Simulation summary

Q: What does r2SCAN give for PtBiSb [P213, #198]?
A: The mean Bader effective charge QB of Pt is -0.86 e, the mean Bader effective charge QB of Bi is 0.47 e and the mean Bader effective charge QB of Sb is 0.39 e.

Task: estimate the r2SCAN result for Ce5Mg41 [I4/m, #87].
Answer: plasma energy ħω_p 1.85 eV, vF,rms 2.91 ×10⁵ m/s, ρ·λ 46.3 ×10⁻¹⁶ Ω m², ħω_p,min 1.83 eV, largest principal plasma frequency 1.86 eV and ρλ product along the best axis 45.7 ×10⁻¹⁶ Ω m²

Task: estimate the r2SCAN result for Zr3Ge [I-4, #82].
Answer: mean Bader effective charge QB of Zr 0.68 e and mean Bader effective charge QB of Ge -2.05 e

Task: estimate the r2SCAN result for Na2SrV4O12 [P4/nbm].
Answer: electron band mass 40.00 m_0

Task: estimate the r2SCAN with spin–orbit coupling result for K3ZnB5O10 [P21/c, #14].
Answer: r2SCAN Eg w/ SOC 4.86 eV

Task: estimate the r2SCAN result for Cu6Si [R-3m].
Answer: CIELAB lightness L* 79, CIELAB red-green coordinate a* 2, b* (CIELAB color) 5 and CIELAB chroma C* 6

Task: estimate the r2SCAN result for YAgIn [P63/mmc, #194].
Answer: wavelength of the dip in reflectivity 470 nm and R at the reflectance dip 36 %

Q: What does r2SCAN+rVV10 give for K4RhSbCl12 [P4/mmm, #123]?
A: The K 3p PDOS per atom integrated over occupied states is 6.0, the DOS-weighted average of E − E_VBM over occupied K 3p states is -12.78 eV, the Rh 4d PDOS per atom integrated over occupied states is 7.6, the DOS-weighted average of E − E_VBM over occupied Rh 4d states is -1.98 eV, the Sb 5s PDOS per atom integrated over occupied states is 0.9 and the DOS-weighted average of E − E_VBM over occupied Sb 5s states is -10.00 eV.

Q: What does r2SCAN give for In5Sn7 [Pmm2, #25]?
A: The ε2 at 0.5 eV excluding the intraband (Drude) term is 235, the ε2 at 0.75 eV excluding the intraband (Drude) term is 105, the ε2 at 1 eV excluding the intraband (Drude) term is 66, the ε2 at 1.25 eV excluding the intraband (Drude) term is 47, the ε2 at 1.5 eV excluding the intraband (Drude) term is 36 and the ε2 at 2 eV excluding the intraband (Drude) term is 21.

Q: What does r2SCAN+rVV10 give for BaRuInP [P4/nmm]?
A: The reflectance at a wavelength of 450 nm is 39 %, the reflectance at a wavelength of 550 nm is 45 %, the reflectance at a wavelength of 633 nm is 52 % and the reflectance at a wavelength of 650 nm is 53 %.

Task: estimate the r2SCAN result for Ca4Pd3Pt [P4/mmm, #123].
Answer: real dielectric function ε1(633 nm) -12 and imaginary part of the relative permittivity at 633 nm 9.8

Task: estimate the r2SCAN result for ZnAlCrS4 [Imma, #74].
Answer: Zn 3d PDOS per atom integrated over occupied states 10, DOS-weighted average of E − E_VBM over occupied Zn 3d states -6.43 eV, Al 3p PDOS per atom integrated over occupied states 1.7, Cr 3d PDOS per atom integrated over occupied states 4.7, DOS-weighted average of E − E_VBM over occupied Cr 3d states -1.87 eV and S 3p PDOS per atom integrated over occupied states 4.8